Calculated properties

Sr2ScAuO6 [No. 225], at 6 GPa
functional: r2SCAN
calculated E_gap: 2.02 eV

TeSeO4 [No. 46]
functional: DD-r2SCANH
calculated E_gap: 4.82 eV

Ti6NbAl5 [No. 10], at 4 GPa
functional: r2SCAN
calculated E_gap: 0.00 eV

Cu, +3% uniaxial strain along [001]
functional: HSE06
calculated E_gap: 0.00 eV
experiment: unstrained Cu (Fm-3m): band gap 0 eV (a metal, no gap)

NbNiPt [No. 28]
functional: PBEsol+SOC
calculated E_gap: 0.00 eV

K2TaAlO6 [P4/mmm], P4/mmm order with 67% unlike pairs
functional: r2SCAN+D3(BJ)-ATM+SOC
calculated E_gap: 0.00 eV

Ag4Cd2SiGeS8 [No. 6], +2% biaxial strain in the (001) plane
functional: HSE06
calculated E_gap: 1.99 eV

Sn2BAs [No. 63]
functional: PBEsol
calculated E_gap: 0.00 eV

Cs2TeCl2Br4 [No. 139]
functional: HLE16
calculated E_gap: 2.65 eV

C9H5F3MoO3 [No. 1], at 2 GPa
functional: DD-r2SCANH
calculated E_gap: 5.77 eV

C2H12F6N6Ti [No. 12], +2.4% biaxial strain in the (001) plane
functional: r2SCAN0
calculated E_gap: 5.74 eV

NaAc2FeO6 [No. 225]
functional: PBEsol
remark: not the ground state
calculated E_gap: 0.68 eV

LaTlSe2 [R-3m]
functional: LDA
calculated E_gap: 1.26 eV

Sr5N2Se2 [No. 12], +1.5% biaxial strain in the (001) plane
functional: HSE06
calculated E_gap: 1.52 eV

CoIn2GeO6 [R3]
functional: rMS-RPBEl
calculated E_gap: 0.62 eV

CdTe [No. 160]
functional: PBEsol
calculated E_gap: 0.67 eV
experiment: CdTe (cubic, F-43m): band gap 1.45 eV

InGaPSb [No. 115]
functional: PBE0
calculated E_gap: 1.03 eV

Rh5Cu2 [No. 71], +1.2% uniaxial strain along [001]
functional: HSE12s
calculated E_gap: 0.00 eV

VSe [Cmcm]
functional: WC
calculated E_gap: 0.39 eV

P2S2Se [No. 166]
functional: HSE06+D3(BJ)
calculated E_gap: 0.59 eV

BaCa2Pb [No. 63]
functional: PBEsol
calculated E_gap: 0.00 eV

RbMnBi [No. 129]
functional: PBEsol+SOC
remark: not the ground state
calculated E_gap: 0.00 eV

C5Cl3MnO5Sn [No. 14], +1% biaxial strain in the (001) plane
functional: r2SCAN
calculated E_gap: 3.88 eV

NaYAg2Cl6 [No. 146], at 6 GPa
functional: evGW0@PBEsol
calculated E_gap: 5.16 eV

V2AuAl [No. 139]
functional: rSCAN
calculated E_gap: 0.00 eV

Sn2H2Cl4 [No. 14], +2% biaxial strain in the (001) plane
functional: rev-vdW-DF2
calculated E_gap: 3.19 eV

ScHf2NbO8 [No. 119]
functional: HSE06
calculated E_gap: 4.25 eV

PdSiS2Te [C2/m], on the lattice of PdGeS2Te
functional: HSE06
calculated E_gap: 1.86 eV

Ti2NiAl3 [No. 65], on the lattice of Ti2PtAl3
functional: PBEsol
calculated E_gap: 0.00 eV

Lu3CuSnSe7 [No. 173]
functional: PBEsol
calculated E_gap: 0.91 eV

Ta2Mo5 [No. 139]
functional: PBEsol
calculated E_gap: 0.00 eV

Ga2Al2NAs3 [No. 8]
functional: HSE06
calculated E_gap: 0.25 eV